First-principles data

When rutile GeO2 (P42/mnm) with Ta on 2.08% of the Ge sites (7.5×10²⁰ cm⁻³) (periodic array of neutral dopants, at the undoped r2SCAN lattice, no spin-orbit coupling) is calculated with r²SCAN (remark: the same calculation in HSE06 missed its lab check; dopant states pin the Fermi level, so the carrier count is an estimate), the calculated Eg(doped) − Eg(undoped), taken between host-like band edges is 0.105 eV.
We ran LAK on r²SCAN geometries on Ti-substituted 4H-SiC (P63mc, 2.78% of Si atoms replaced, dopant density 1.3×10²¹ cm⁻³) (periodic array of neutral dopants, site beside 4 C (quasi-cubic), at the undoped r2SCAN lattice, site symmetry 3m, no spin-orbit coupling) (remark: the same calculation in HSE06 missed its lab check; another form is close in energy, and other methods may prefer it; other states lie between the host-like edges) and found that its calculated Eg(doped) − Eg(undoped), taken between host-like band edges is 0.011 eV.
We ran HSE06 on r²SCAN+rVV10 geometries on HfS2 (P-3m1) with Cl on 5.56% of the S sites (1.7×10²¹ cm⁻³) (bulk layered crystal, periodic array of neutral dopants, at the undoped r2SCAN+rVV10 lattice, no spin-orbit coupling) (remark: this method missed its lab check) and found that its calculated Eg(doped) − Eg(undoped), taken between host-like band edges is 0.089 eV.
When 2H-MoSe₂ (P63/mmc) substitutionally doped with rhenium to 6.7×10²⁰ cm⁻³ (4.17% of the molybdenum sites) (bulk layered crystal, periodic array of neutral dopants, at the undoped r2SCAN+rVV10 lattice, no spin-orbit coupling) is calculated with TASK on r²SCAN+rVV10 geometries (remark: the same calculation in HSE06 missed its lab check), the calculated Eg(doped) − Eg(undoped), taken between host-like band edges is -0.009 eV.
When γ-InSe in space group R3m with Si on 3.12% of its In sites, N(Si) = 5.3×10²⁰ cm⁻³ (bulk layered crystal, periodic array of neutral dopants, site beside 3 Se and 1 In (in its layer's upper half, along z), at the undoped r2SCAN+rVV10 lattice, site symmetry 3m, no spin-orbit coupling) is calculated with r²SCAN on r²SCAN+rVV10 geometries (remark: the same calculation in HSE06 missed its lab check; another form is close in energy, and other methods may prefer it), the calculated Eg(doped) − Eg(undoped), taken between host-like band edges is -0.046 eV.
When cubic SrTiO3 (Pm-3m) with Nb on 3.7% of the Ti sites (6.2×10²⁰ cm⁻³) (periodic array of neutral dopants, at the undoped r2SCAN lattice, no spin-orbit coupling) is calculated with TASK on r²SCAN geometries (remark: the same calculation in HSE06 missed its lab check; forms that distort the whole host were lower), the calculated Eg(doped) − Eg(undoped), taken between host-like band edges is 0.060 eV.
We ran LAK on r²SCAN geometries on GaAs (F-43m) with Hg on 6.25% of the Ga sites (1.4×10²¹ cm⁻³) (periodic array of neutral dopants, at the undoped r2SCAN lattice, no spin-orbit coupling) (remark: the same calculation in HSE06 missed its lab check) and found that its calculated Eg(doped) − Eg(undoped), taken between host-like band edges is -0.185 eV.
When InGaZnO₄ (R3m) doped with lutetium to 7.7×10²⁰ atoms/cm³ (6.25% of the indium sites) (crystal with Ga and Zn in separate layers, periodic array of neutral dopants, at the undoped r2SCAN lattice, no spin-orbit coupling) is calculated with r²SCAN (remark: the same calculation in HSE06 missed its lab check), the calculated Eg(doped) − Eg(undoped), taken between host-like band edges is 0.072 eV.